According to r2SCAN+rVV10//rev-vdW-DF2, the reaction Ru(Me-amd)2(CO)2* → Ru(Me-amd)(CO)2* + Me-amd* on Al-terminated RuAl(100) precovered with 2.5 CH3 per nm² (1.61 nm² cell, Me-amd: N,N'-dimethylacetamidinate) (remark: the same calculation in rev-vdW-DF2 missed its lab check on clean surfaces' barriers; the barrier may be far too high, as the path may not begin at the reactant's lowest pose; DFT didn't follow the whole path) has an energy barrier for the surface reaction from the adsorbed initial state of 0.93 eV.

At the transition-state theory on PBEsol with r2SCAN+rVV10's prefactor level, a lone Cl ad-atom on Mg(0001) (remark: the same calculation in r2SCAN+rVV10 missed its lab check on barriers; only a scale, as the barrier is under 3 kT) shows a site-to-site jump frequency per path along the easiest direction at 400 °C of 2.4e+11 s⁻¹.

According to LDA, Zn0.67Mg0.33O:S (wurtzite, 8.33% of anion sites substituted) (stress-free, one quasi-random Zn32Mg16O44S4 cell) (remark: not checked against measurements) has an ε⊥(0) relative to c at fixed strain of 7.88 and a static dielectric constant parallel to c at constant strain, ε∥^S of 8.92.

According to HSE06 at r2SCAN's lattice, B on Si's site next to Y on Hf's site in HfSiO4 [I41/amd] (charge 0, Cs symmetry) has an average distance between the defect B atom and 2 neighboring O atoms of 1.378 angstrom.

According to r2SCAN on r2SCAN+rVV10 geometries, a surface Ge atom (bonded to 3 Ge, and to Al of the adsorbate; 0.2 Å below the adsorbate-free surface's top heavy atom) beside intact adsorbed AlEt3 on pristine p(2×2)-reconstructed Ge(100) with buckled dimers (coverage 0.78 per nm²) (remark: at best metastable, as a reacted form is lower) has a Bader atomic charge q(Ge) in the electronic ground state of -0.21 e and a Bader atomic charge q(Ge) in the core-hole final state, hole charge counted of -0.45 e.

At the RPBE level, interstitial B at the coincidence interface of NiAl(110) with N-terminated wurtzite AlN(000-1) (one solute atom per 0.93 nm², matched at 8:11 surface cells, rotated by 12.4°, AlN strained by 3.7% and -2.7%) (remark: the same calculation in r2SCAN missed its lab check; an idealized interface, with no sites tried inside the AlN; the fracture surfaces are metastable; the conductor would break within itself first; includes a transfer of charge that parted faces wouldn't have) shows a change in Griffith work of interfacial separation per solute atom (Rice-Wang, negative if embrittling), solute on the AlN fracture surface of -3.69 eV.

At the PBEsol ΔSCF on HSE06 geometries level, a C atom (bonded to 3 Si at 1.79 Å; 2.2 Å from the defect's centre; 3.9 Å into the 4H-SiC from the interface at the Si face (0001) of 4H-SiC) at a Si vacancy with added 2 H (charge -2; 3.4 Å into the 4H-SiC from the interface at the Si face (0001) of 4H-SiC) in a stack of SiO2 on 4H-SiC(0001) and (000-1) (remark: atoms' shifts narrowly missed their lab check; one small model of the interface) shows a C 1s BE shift (reference: mean peak position inside defect-free 4H-SiC) of -2.36 eV, a ΔE_init(C 1s) relative to the mean binding energy inside defect-free 4H-SiC of -2.23 eV and a core-hole relaxation contribution to the C 1s chemical shift vs. the defect-free 4H-SiC interior average of -0.13 eV.

According to LDA, vacancy-compensated Al-doped Zn0.67Mg0.33O in the layered hexagonal phase, kept flat, with 12.5% Al and 6.25% vacancies per cation site (stress-free, one quasi-random Zn23Mg16Al6O48 cell) (remark: not checked against measurements) has a total energy relative to the wurtzite structure of -4.8 meV per formula unit.

According to DD-r2SCAN, Zr_C in diamond (C) (net spin 0 μB at charge 0 and 1 μB at charge -1) has a ΔQ (0/-1) of 4.43 amu^½ Å and a maximum displacement of any atom between the q = 0 and q = -1 geometries of 0.43 angstrom.

At the TASK on r2SCAN+rVV10 geometries level, 2H-WS2 (P63/mmc) with a substitutional Mn_W density of 7.7×10²⁰ cm⁻³ (4.17% of the W sublattice) (bulk layered crystal, periodic array of neutral dopants, at the undoped r2SCAN+rVV10 lattice, site symmetry mm2, no spin-orbit coupling) (remark: not checked against measurements; another form is close in energy, and other methods may prefer it; one dopant per cell can't show mixed charge states) shows a number of free carriers per dopant atom in the host bands of 0.00.

At the HSE06 on r2SCAN geometries level, an O atom (bonded to 3 Ga; 2.49 Å from the defect) at interstitial H (charge -1; as a hydroxyl; nearest metals Ga at 2.5 Å, Ga at 2.5 Å, Ga at 2.7 Å, Ga at 2.9 Å and Ga at 3.1 Å) in Ga2O3 (amorphous) (remark: such values missed their lab check; a learned potential made the glass; metals trap two of the electrons) shows a ¹⁷O NMR quadrupolar coupling parameter C_Q of 5.82 MHz.

At the DD-PBE0 on HSE06 geometries level, the (C_Si–Si_C) defect complex in 4H-SiC (4H polytype, charge +1, spin 1/2, on the hexagonal site of C and the quasi-cubic site of Si, about Cs symmetry, nucleus: Si with 4 C at 1.88 to 1.90 Å, 4.84 Å from the atom with the most spin, mean of 2 alike) shows a Voronoi atomic spin population ρ of 0.017 electrons.

According to DLPNO-CCSD(T)/CBS//B3LYP-D4 plus ωB97M-V/SMD solvation, the aqueous cleavage of the Si-O bond of Si(OH)F2-OH by HO2⁻ (keeping its O-O bond) (3 further explicit waters, etchant at 1 mol/L, associative path) (remark: this method missed its lab check; the change with temperature is unreliable) has a log10 of the pseudo-first-order Eyring rate constant per bond in s⁻¹ at 80 °C and 1 mol/L etchant of -1.1.

According to r²SCAN, an ordered alloy with Ir substituting for 1 of 8 Ti atoms in TiN [Fm-3m] (neutral Ti7IrN8 cell of symmetry Fm-3m, in tension along [100], other stresses relaxed) has a transverse strain along [010] at 1% tensile strain of -0.3 %, a transverse strain along [010] at 1.75% tensile strain of -0.5 %, a transverse strain along [010] at 2.5% tensile strain of -0.8 %, a transverse strain along [010] at 5% tensile strain of -1.4 %, a transverse strain along [010] at 7.5% tensile strain of -2.0 % and a transverse strain along [010] at 10% tensile strain of -2.4 %.

According to RPBE//rev-vdW-DF2, *SiHF2 → *SiF2 + *H on Mo5Si3(110) (Si-terminated) (remark: not checked against measurements) has an energy change of the surface reaction, each species adsorbed on its own of -0.03 eV.

According to r2SCAN on HSE06 geometries, the (Cd_Ga–Mn_Ga) defect complex in wurtzite GaN (charge -1, spin 2, about Cs symmetry, nucleus: N with 1 Mn at 1.87 Å, 2 Ga at 1.90 Å and 1 Cd at 2.22 Å, 1.87 Å from the atom with the most spin) has a Voronoi atomic spin population ρ of -0.021 electrons.

At the r²SCAN level, an As dangling bond (back-bonds to one As, one Ga and one In) near Al2O3 on In0.5Ga0.5As(001) with an As-terminated surface (1.4 Å into the In0.5Ga0.5As from interface 2, the lower As-terminated (001) face of In0.5Ga0.5As against Al2O3, total charge 0, reaction: As-H + H′2 → As-H′ + HH′) (remark: one path at one site in one model; an end point may not be fully relaxed; not checked against measurements) shows a final-state energy relative to the isolated neutral passivated site and gas-phase H2 of 0.15 eV.

At the r²SCAN level, Mg on Si's site next to Ti on Si's site in β-Si3N4 [P63/m] (net spin 1 μB at charge -1 and 0 μB at charge -2) shows a ΔQ (-1/-2) of 0.95 amu^½ Å and a maximum displacement of any atom between the q = -1 and q = -2 geometries of 0.09 angstrom.

At the r²SCAN level, C on B's site next to O on N's site in BN [F-43m] (charge -1, Cs symmetry) shows an average distance between the defect C atom and 2 neighboring N atoms of 1.438 angstrom, an average distance between the defect O atom and 2 neighboring B atoms of 1.458 angstrom and a total spin magnetic moment of 1 μB.

According to r²SCAN, the (N_O–Y_Zr) defect complex in HfZrO4 [Pc] (polar orthorhombic phase, Hf and Zr in alternate (001) planes, charge +2, on the O site with 2 Hf at 2.04 to 2.13 Å and 1 Zr at 2.17 Å) (remark: such values missed their lab check) has an initial-state O 1s ΔBE referenced to the defect-free host (1 atom, distance to defect center 2.9 Å, algebraic minimum over 2 nonequivalent sites at that distance) of -0.19 eV, an initial-state chemical shift of the oxygen 1s binding energy, referenced to the perfect lattice, for the atom with the higher value of 2 distinct kinds lying 2.9 Å from the centre of the defect of 0.40 eV, an O 1s XPS binding energy shift from the pristine host (initial-state approximation, one atom 3.2 Å away from the defect center) of 0.51 eV, an O 1s XPS binding energy shift from the pristine host (initial-state approximation, one atom 3.3 Å away from the defect center) of 0.29 eV, an O 1s XPS binding energy shift from the pristine host (initial-state approximation, one atom 3.6 Å away from the defect center) of -0.07 eV and an initial-state O 1s ΔBE referenced to the defect-free host (1 atom, distance to defect center 3.8 Å, algebraic minimum over 2 nonequivalent sites at that distance) of 0.26 eV.

At the LAK on r2SCAN+rVV10 geometries level, 2H-MoSe2 (P63/mmc) with a substitutional Ti_Mo density of 6.7×10²⁰ cm⁻³ (4.17% of the Mo sublattice) (bulk layered crystal, periodic array of neutral dopants, at the undoped r2SCAN+rVV10 lattice, no spin-orbit coupling) (remark: the same calculation in HSE06 missed its lab check) shows a m*_opt along c (rigid-band model of the undoped host at the same hole density) of 1.30 m0 and a rigid-band in-plane (⊥ c) optical effective mass of the undoped host at the same hole density of 0.884 m0.

At the harmonic transition-state theory on r2SCAN+rVV10//rev-vdW-DF2 level, the reaction NiCp2* → Ni(Cp)* + (Cp)* on Ni/Si-terminated NiSi(111) precovered with 1.3 (Cp) per nm² (1.54 nm² cell) (remark: the same calculation in rev-vdW-DF2 missed its lab check on clean surfaces' barriers; any barrier to entering the layer is left out; the saddle is mainly another motion than the bond's breaking; may be too fast, as any rise to the separated fragments isn't counted) shows a log10 of the probability of reaction per impinging gas molecule at 300 °C, provided the layer does not block it of -2.2.

At the r²SCAN level, Ge at the Σ9 (221)[1-10] symmetric tilt grain boundary in bcc Mo (substituting on the most open Mo site, one solute atom per 0.89 nm²) (remark: this method missed its lab check) shows a segregation energy from substitutional solution in bulk molybdenum (negative when the solute is bound) of -0.29 eV.

According to LDA, lanthanum and tungsten co-doped tetragonal-phase Hf0.5Zr0.5O2 (P42/nmc), at 6.25% and 3.12% of cation sites, respectively (stress-free, one quasi-random Zr15Hf14La2WO64 cell) (remark: not checked against measurements) has a smallest of the three pseudocubic lattice parameters of 5.061 angstrom, an intermediate pseudocubic lattice parameter of 5.063 angstrom and a long-axis lattice parameter of the pseudocubic cell of 5.140 angstrom.

According to r2SCAN+rVV10, the band of the Hf-O stretch of O bonded to Hf and three Zr (mixed with the Zr-O stretch of O bonded to Hf and three Zr; Zr-O stretch of O bonded to Hf and Zr; one mode per cell) at the reacting site before the step O-HfCl3* + H2O → O-HfCl2(OH)* + HCl (earlier: HfCl4 binds at O-H and loses Cl as HCl) on hydroxyl-covered monoclinic ZrO2(-111) with 4.5 bridged OH groups per nm² (1.3 nm² cell) (remark: such values missed their lab check in r2SCAN+rVV10; less sure, as it couples to atoms that were held) has a band position (harmonic approximation) of 530 cm⁻¹ and a harmonic frequency ω of the deuterated analog (D for H) of 533 cm⁻¹.

According to r2SCAN ΔSCF on HSE06+D3(BJ) geometries, a W atom (bonded to 1 H at 1.86 Å and 5 Se at 2.47 to 2.57 Å; bonded to the added H; 3.2 Å into the monolayer WSe2 from the other interface) at a Se vacancy with added 2 H (charge 0; 2.0 Å into the monolayer WSe2 from the interface) in a stack of amorphous HfO2/monolayer WSe2 stack (remark: atoms' shifts narrowly missed their lab check; one small model of the interface) has a W 4f core-level binding energy shift, referenced to the mean line inside monolayer WSe2 without the defect of 0.14 eV.

According to RPBE on r2SCAN geometries, Ag diffusion by exchange with a vacancy in NbAl3 [I4/mmm] (on Al's site, paired with a vacancy of Al) (remark: the same calculation in r2SCAN missed its lab check) has an Ea for diffusion at constant cv of 1.50 eV.

According to ωB97M-V/SMD//B3LYP-D4, the transition state of the first step in aqueous-phase Ga-O cleavage of the Ga2O3 model compound Ga(OH)2(H2O)-OGa(OH)2(H2O) by F⁻ (3 further explicit waters, etchant at 1 mol/L, a path on which the metal first binds the new group; at this point: Ga-F forms) has a Wiberg bond index of the Ga–O bond to the leaving group of 0.46.

At the r²SCAN level, wurtzite AlN co-doped with 25% Mg and 25% Hf on the cation sublattice, with the dopants filling adjacent basal planes one after another (stress-free, Al24Mg12Hf12N48 cell) (remark: the same calculation in r2SCAN+rVV10 missed its lab check) shows an ordinary component of the high-frequency dielectric tensor, E ⊥ c of 5.05 and an εzz^∞ (z ∥ c) of 5.09.

According to r2SCAN+rVV10, an F atom (in F5W; bonded to W; F-W 1.87 Å) of the adsorbed product of the step WF6 → WF5* + F* on clean (111) surface of palladium (coverage 0.95 per nm²) (remark: the product may have lower forms) has a height above the topmost non-hydrogen atom of the adsorbate-free surface of 4.1 angstrom.

At the r2SCAN ΔSCF on r2SCAN+rVV10 geometries level, an O atom (in Cl2H2O2W; bonded to H and W; accepting an H bond from O; one of 2 alike) of the adsorbed product of the step O-WCl3(OH)* + H2O → O-WCl2(OH)2* + HCl (earlier: WCl5 binds at O-H and loses Cl as HCl, then H2O replaces the grafted group's Cl with OH, releasing HCl) on SiO2(101) (α-cristobalite, single SiOH: 4.9 nm⁻²) (coverage 0.61 per nm²) (remark: its lab check passed, but had no case like this; the product may have lower forms) shows an O 1s BE (vs. E_vac of the adsorbate-free surface, one-point calibration to experiment) of 537.88 eV, an EB(O 1s) − EB(substrate O 1s) of -0.10 eV, an initial-state O 1s chemical shift referenced to the substrate signal of 0.41 eV and a final-state contribution to the O 1s core-level shift relative to the substrate peak of -0.51 eV.

At the r2SCAN with a full core hole level, an O atom (neighbours Ga at 1.83 Å (which has 4 O), Ga at 1.85 Å (4 O), Ga at 1.98 Å (5 O)) in indium gallium oxide (amorphous, 1 In per 5 Ga) (defect-free, quenched sample 1, 1 eV broadening, energy scale calibrated to ZnO's measured peak) (remark: such values missed their lab check; a learned potential made the glass) shows an oxygen K-edge XAS onset (0.25 Mb cross-section threshold) of 532.93 eV, a center of gravity of the O K-edge absorption from 528 to 548 eV of 538.78 eV, an energy of the 1st of 2 peaks in the oxygen K-edge X-ray absorption spectrum of 534.6 eV and an O K-edge absorption peak energy (2nd of 2 peaks) of 539.6 eV.